1. La3Bi2Se in Immm: PET-OMAD-S (machine-learned potential) volume 33 Å³/atom
2. Hf1 N2 Sr1 in P4/nmm, tetragonal: r2SCAN meta-GGA calculated band gap 2.0 eV
3. As1 In1 S3 Se1 in P1, triclinic: DFT-LDA (remark: doubtful) hole mass (harmonic mean over directions) 0.351 m_e
4. As3 Ga2 In2 P1 in R3m, rhombohedral, +2% biaxial strain in the (10-10) plane: PET-OMAD-S (machine-learned potential) lowest optical phonon at the zone centre (negative if imaginary) 36.61 cm⁻¹
5. NaLiMgSe2 in P3m1, on the lattice of NaLiMgS2: r2SCAN meta-GGA mean distance to the nearest neighbour 2.531 Å, mean distance from the Se site to its first shell of neighbours 2.630 Å
6. SrP2O6 in C2/m: DSH calculated smallest direct gap 8.676 eV
7. Ba1 Mg5 P4 in P-3m1, trigonal, +0.75% uniaxial strain along [1-100]: DFT (PBEsol) energy relative to the unstrained cell 0.270 meV/atom, uniaxial stress, positive in tension 0.526 GPa
8. Cu1 Mn1 P4 in P2/m, monoclinic: HSE06 hybrid DFT elastic Debye temperature 537.0 K
9. Mg1 Ni4 Y1 in F-43m, cubic: DFT (PBEsol) (remark: without LO-TO splitting) top optical phonon 310 cm-1
10. Na2LiSb in P63/mmc: PET-MAD-S 1.6+D3(BJ) (machine-learned potential) elastic constant C44 14.78 GPa, Poisson's ratio (Hill average) 0.176, longitudinal speed of sound in a polycrystal 4.175 km/s, transverse speed of sound in a polycrystal 2.618 km/s, elastic Debye temperature 294.3 K
11. Zn2SSe in P-4m2, +0.8% biaxial strain in the (001) plane: r2SCAN meta-GGA calculated band gap 2.2 eV
12. ordered Hg<sub>0.8</sub>Zn<sub>0.2</sub>S in I-4m2, tetragonal, on the lattice of Cd4ZnS5: DFT (PBEsol) lowest optical phonon at the zone centre (negative if imaginary) 17.77 cm⁻¹
13. MgGa2SeS2Te in P1: r2SCAN meta-GGA energy of formation -0.9 eV/atom
14. Au4 Zr1 in I4/m, tetragonal: HISS density of states within about 0.2 eV of the Fermi level 0.242 states/eV per atom
15. Ag1 Cd1 La1 Sb2 in P3m1, trigonal: r2SCAN meta-GGA mean electron mass 0.32 m_e
16. Au1 La2 Li1 O2 Te2 in P-4m2, tetragonal: r2SCAN meta-GGA calculated smallest direct gap 1.693 eV